Crystal & Case & Functional & Total spin population on the Mg atoms [electrons] & Total spin population on the O atoms [electrons] & Total spin population on the V atoms [electrons] \\
\hline
MgO & vanadium replacing magnesium, q = 0, S = 3/2, near-Oh symmetry & PBEsol on HSE06 geometries & 0.08 & 0.33 & 2.58 \\